First-principles data

compound	space group	functional	result
orthorhombic Y3Zn11	Immm, No. 71	r²SCAN	ρ (I ∥ a) at 300 K 20 micro-ohm cm; ρ_b(300 K) 44 micro-ohm cm; c-axis resistivity at 300 K 40 micro-ohm cm
rhombohedral Ca2Pt3Si	R-3m, No. 166	r²SCAN	ρ (I ∥ a) at 300 K 29 micro-ohm cm; c-axis resistivity at 300 K 14 micro-ohm cm
hexagonal LaCuSn	P63/mmc, No. 194	r²SCAN	ρ (I ∥ a) at 300 K 25 micro-ohm cm; c-axis resistivity at 300 K 98 micro-ohm cm
tetragonal BaNb7O9	P4/mmm, No. 123	r²SCAN	ρ (I ∥ a) at 300 K 27 micro-ohm cm; c-axis resistivity at 300 K 110 micro-ohm cm
hexagonal TbRu3B2	P6/mmm, No. 191	r²SCAN	ρ (I ∥ a) at 300 K 49 micro-ohm cm; c-axis resistivity at 300 K 25 micro-ohm cm
tetragonal ZrTa2Al4	I4/mmm, No. 139	r²SCAN	ρ (I ∥ a) at 300 K 40 micro-ohm cm; c-axis resistivity at 300 K 33 micro-ohm cm
orthorhombic TbPdGa	Pnma, No. 62	r²SCAN	ρ (I ∥ a) at 300 K 41 micro-ohm cm; ρ_b(300 K) 41 micro-ohm cm; c-axis resistivity at 300 K 72 micro-ohm cm
orthorhombic Ba2CuAu	Pmc21, No. 26	PBEsol+SOC	ρ (I ∥ a) at 300 K 60 micro-ohm cm; ρ_b(300 K) 72 micro-ohm cm; c-axis resistivity at 300 K 93 micro-ohm cm